Calculated properties

Experiment gives NiSi2 (Fm-3m) a work function of 5.03 eV. Within GGA-PBEsol, the (11-20) facet of NiSi2 (space group P-3m1) (film thickness 4.3 Å) is found to have a workfunction of 4.71 eV.

Within DFT-LDA, the (100) facet of HfVO4 (space group Cmmm) (film thickness 9.8 Å) is found to have a workfunction of 6.42 eV.

Within PW91, the (001) facet of TiSe (space group Pnma) (film thickness 12.5 Å) is found to have a workfunction of 4.03 eV.

The (100) facet of HfTiSi2 (space group Pmn2_1) (film thickness 5.5 Å) was studied in rSCAN, where its workfunction equals 4.04 eV.

A slab model of the (0001) surface of Ru (roughly 9 Å in thickness, outermost Ru sites occupied by Pd) was studied in r²SCAN, where its workfunction equals 5.06 eV.

Within GGA-PBEsol, the (100) facet of TiWGe2Si2 (space group C2) (film thickness 8.3 Å) is found to have a workfunction of 4.47 eV.

Within GGA-PBEsol, the (110) facet of HfTiNbN3 (space group I4mm) (film thickness 4.4 Å) is found to have a workfunction of 2.93 eV.

When PtSi (Pnma) is measured, the work function is 5.4 eV (300 K). The (010) facet of MnP-type PtSi (film thickness 3.6 Å) was studied in AM05, where its workfunction equals 4.97 eV.